{"compound": "monoclinic Rb3K2AgBr6", "space_group": "C2/m", "method": "r2SCAN+rVV10", "calculated E_gap [eV]": 3.49}
{"compound": "monoclinic C14H10Cl2Cu2N4", "space_group": "P21/c", "method": "r2SCAN+rVV10", "calculated E_gap [eV]": 0.84}
{"compound": "triclinic C13H14N2O2", "space_group": "P-1", "method": "r2SCAN+rVV10", "calculated E_gap [eV]": 1.82}
{"compound": "tetragonal NiRu2Pt2", "space_group": "I4/mmm", "method": "HSE", "calculated E_gap [eV]": 0.00}